First-principles data

compound & symmetry & case & theory & volume [Å³ per atom] \\
\hline
Zr2Nb3C2N3 & R3m & -1% biaxial strain in the (11-20) plane & PET-OMat-S (machine-learned potential) & 12 \\
Cd2 Mn1 S3 & I-4m2 & - & MACE-MPA-0 (machine-learned potential) & 25 \\